First-principles data

ErGaZn (P6<sub>3</sub>mc, no. 186) by r2SCAN → Im ε<sub>inter</sub> at ħω = 0.5 eV 4.5, Im ε<sub>inter</sub> at ħω = 0.75 eV 2.0, Im ε<sub>inter</sub> at ħω = 1 eV 27, Im ε<sub>inter</sub> at ħω = 1.25 eV 26, Im ε<sub>inter</sub> at ħω = 1.5 eV 50, Im ε<sub>inter</sub> at ħω = 2 eV 25